Simulation summary

We ran DFT-PBEsol on Pd substituting for Pt (next to 12 Pt) in Pt7Sn [Fm-3m] (1 in 28) and found that its D(E) averaged from about 0.4 eV below to about 0.4 eV above E$_{F}$ is 0.985 states/eV per atom.

We ran HISS on the Al$_{3}$AsGaP$_{3}$(11$\bar{2}$0) surface [P3m1] (9.7 Å film) and found that its E$_{vac}$ − E$_{CBM}$ is 3.66 eV.